First-principles data

| formula | symmetry | functional | interband ε2 averaged over 800–2500 nm |
|---|---|---|---|
| AgAu3 | Cmmm | r²SCAN | 6.6 |
| La2Au2Si3 | Cmcm | r²SCAN | 29 |
| Hf6IrSn2 | P-62m | r²SCAN | 26 |
| Au4Si4Y3 | Immm | r²SCAN | 22 |
| AsSc4Se3 | I4/mmm | r²SCAN | 9.6 |
| B4HfMn | P6/mmm | r²SCAN | 36 |
| CdGa3Sr | I-4m2 | r²SCAN | 24 |
| Ga3ScZr | Cmcm | r²SCAN | 24 |
| CoCuPt2 | R-3m | r²SCAN | 42 |
| Cu7Pd5 | C2/m | r²SCAN | 31 |
| Rh2AuAl8 | C2/m | r²SCAN | 37 |
| Pb5Sc6 | Ibam | r²SCAN | 31 |
| C2Hf3 | Fddd | r²SCAN | 25 |
| CaLa2Se3 | Immm | r2SCAN+rVV10 | 9.0 |
| Ga4In3MgSr2 | P-4m2 | r²SCAN | 25 |
| BiHg2Rb2 | Immm | r2SCAN+rVV10 | 3.4 |
| LuPtSi | Pnma | r²SCAN | 21 |
| F19Sr4Zn6 | I23 | r²SCAN | 0.43 |
| AlLaMg2Pd4 | R-3m | r²SCAN | 50 |
| Mn3Co4Sb | I4/mmm | r²SCAN | 22 |
| CaCr2P2 | I4/mmm | r²SCAN | 16 |
| Zr2SbSe2 | R-3m | r2SCAN+rVV10 | 16 |
| AsGeMnO | P4/nmm | r2SCAN+rVV10 | 11 |
| TaTe4Ti | P2/m | r2SCAN+rVV10 | 15 |
| TbRu2Ge2 | I4/mmm | r²SCAN | 21 |
| Hf2In3Ir2Ti | Amm2 | r²SCAN | 47 |
| Ru5SnTi4 | P4/mmm | r²SCAN | 20 |
| CSeTi2 | R3m | r²SCAN | 34 |
| BaCuAl2 | Cmcm | r²SCAN | 21 |
| CaAg2SnSe4 | Imma | r²SCAN | 6.3 |
| Ge2IrSc6 | P-62m | r²SCAN | 32 |
| Ba2Ge2IrRu | P-4m2 | r2SCAN+rVV10 | 16 |